Calculations on GaAl3As4 in Pmm2 with GFN1-xTB (tight binding) yield a compression modulus of 64 GPa.
Calculations on MnFe2Pd2Ni7 in P4mm (-1% biaxial strain in the (001) plane) with DFT-PBEsol yield a strain component in the direction normal to (001) of 1.190 %.
Calculations on ordered Hf0.5Zr0.5N in C2/m (R-3m order) with DFT (r2SCAN) yield a theoretical band gap of 0.00 eV.
With DFT (r2SCAN), we obtain for Ni2AuAg in Pmm2 a D(E) averaged from about 0.2 eV below to about 0.2 eV above EF of 1.043 states/eV per atom, a mean magnitude of the group velocity on the Fermi surface of 2.739 10⁵ m/s, a spin polarization near the Fermi level of -70.64 % and a largest atomic spin magnetic moment of 0.569 μ_B.
With GFN1-xTB (tight binding), we obtain for SnSi5 in P2/m a Hill-averaged shear modulus GH of 37.96 GPa, a Young's modulus E in the Hill approximation of 98.10 GPa, an isotropic Poisson ratio (VRH) of 0.292, a HV (empirical estimate) of 5.731 GPa, a longitudinal sound velocity vl (polycrystalline) of 6.487 km/s and a vt (polycrystal) of 3.514 km/s.
Calculations on TaSi2C3 in I-4m2 with DFT (r2SCAN) yield an E_form of -0.01 eV per atom.
Calculations on a free-standing 2D crystal of CrPCl (+3% uniaxial strain in its plane, at right angles to a shortest lattice vector) with WC (remark: doubtful) yield an IP of 6.15 eV.
Calculations on SnCdO2 in P4mm (at 4 GPa) with PBE+D3(BJ) yield a unit-cell parameter a of 3.887 Å, a c-axis length of 4.041 Å, a mass density of 7.156 g/cm3 and a mean nearest-neighbour distance of 2.187 Å.